Q: What does optB88-vdW//rev-vdW-DF2 give for the reaction Ru(chd)(CO)* → Ru(chd)* + CO* on Al/Ru-terminated RuAl(110) (chd: 1,3-cyclohexadiene) (remark: this method puts whole depositions too far uphill)?
A: The reaction energy relative to isolated adsorbed species, without coadsorbate interactions is -0.21 eV.

Q: What does r2SCAN+rVV10//rev-vdW-DF2 give for the AlH₃Cl* → AlH₃* + Cl* step on a η2-CuAl(001) slab with Al/Cu termination, Miller indices referred to axes b < c < a (remark: this method puts whole depositions too far uphill)?
A: The reaction energy relative to isolated adsorbed species, without coadsorbate interactions is 0.26 eV.

Q: What does r2SCAN+rVV10 give for the etch step SF4(g) → F (on 1 Al) + SF3 (on 1 O) (SF4 breaking its S-F bond) on bare α-Al2O3(1-102) (1.22 nm² cell) (remark: not checked against measurements)?
A: The ΔE (separated reactants → product) is -1.89 eV.

Task: estimate the HSE06-D3(BJ)//r2SCAN+rVV10 with a ωB97M-V cluster correction result for the etch step (*Si)2(*SiH)Si(NH2) + HBr(g) → (*Si)2SiBr(NH2) + *SiH2 (HBr breaking the Si-Si dimer bond) on (100) face of silicon in the 2×1 reconstruction, with each dimer passivated by one NH₂ and one H and NH₂ confined to one side of the row (A_cell = 1.18 nm²) (remark: not checked against measurements).
Answer: ΔE (separated reactants → product) -1.24 eV

Task: estimate the rev-vdW-DF2 result for the reaction Ru(PhEt)(chd)* + O* → Ru(PhEt)* + cyclo[CH(O)CH2CH2CHCHCH]* on Ru(10-11) (PhEt: ethylbenzene, chd: 1,3-cyclohexadiene) (remark: this method puts whole depositions too far uphill; an adsorbed state has a lower form, perhaps behind a barrier).
Answer: reaction energy relative to isolated adsorbed species, without coadsorbate interactions -1.96 eV

Q: What does r2SCAN+rVV10//rev-vdW-DF2 give for the reaction CH3C* → CH2C* + H* on Al-terminated NiAl(100) (remark: not checked against measurements)?
A: The reaction energy relative to isolated adsorbed species, without coadsorbate interactions is -0.07 eV.

Q: What does RPBE//rev-vdW-DF2 give for the surface reaction of acac ligands with adsorbed H₂O to adsorbed Hacac and OH on Rh(100) (Hacac: acetylacetone (enol), acac: acetylacetonate) (remark: not checked against measurements)?
A: The reaction energy relative to isolated adsorbed species, without coadsorbate interactions is -0.12 eV.

Q: What does RPBE//rev-vdW-DF2 give for cyclo[C(CF₃)CHC(CF₃)OSiHO]* → cyclo[C(CF₃)CHC(CF₃)OSiO]* + H* on Cu(111) (remark: not checked against measurements)?
A: The reaction energy relative to isolated adsorbed species, without coadsorbate interactions is -0.49 eV.